compound & symmetry & functional & remark & CBM effective mass [m0] \\
\hline
Sc$_{2}$MnNbO$_{7}$ & Cm & AM05+U & doubtful & 5.61 \\
RbAgSnCl$_{6}$ & P312 & TASK & - & 2.50 \\
ordered InTe$_{0.25}$Se$_{0.25}$S$_{0.5}$ & R3m & r2SCAN+D3(BJ) & - & 0.13 \\
K$_{2}$SnCd$_{2}$Te$_{4}$ & C2/m & GGA-PBEsol & - & 0.26 \\
TiSi$_{4}$C$_{5}$ & Imm2 & r²SCAN & - & 0.39 \\
ordered Mg$_{0.25}$Cd$_{0.5}$Hg$_{0.25}$Se & I$\bar{4}$2m & GGA-PBEsol & - & 0.07 \\
CsLiZnS$_{2}$ & C2/c & GGA-PBEsol & - & 0.28 \\
ordered In$_{0.25}$Al$_{0.75}$P$_{0.5}$Sb$_{0.5}$ & P3m1 & HISS & - & 0.23 \\